| formula | symmetry | theory | remark | result |
|---|---|---|---|---|
| Hf6FeGa2 | P-62m | r²SCAN | - | theoretical energy band gap 0.00 eV |
| NiPtPdMn | #47 | PBE | doubtful | N(E<sub>F</sub>) 0.823 states/eV per atom; spin polarisation in the vicinity of the Fermi level -10.75 % |